First-principles data

At the PBE0 level, the radium lanthanum rhenium oxide Ra₂LaReO₆ in No. 225 shows a net moment of 0.0 μB/atom. At the DFT (PBE) level, the rubidium sodium telluride RbNaTe in No. 129 shows a net moment of 0.0 μB/atom. At the r2SCAN+rVV10 level, IrTeI in No. 164 shows a net moment of 0.0 μB/atom. At the r2SCAN+U level, the cobalt gold chromium oxide CoAu₂CrO₄ in No. 164 shows a net moment of 0.0 μB/atom. According to r2SCAN+U, the calcium tungsten oxide Ca₃WO₆ in No. 167 has a net moment of 0.0 μB/atom. At the r2SCAN meta-GGA level, NaSrHfNbO₆ in No. 216 shows a net moment of 0.0 μB/atom. According to r2SCAN meta-GGA, the Na-Li-Pb compound NaLi₂Pb in No. 225 has a net moment of 0.0 μB/atom. At the r2SCAN meta-GGA level, the potassium lanthanum manganese germanide KLaMn₂Ge₂ in No. 129 shows a net moment of 0.0 μB/atom.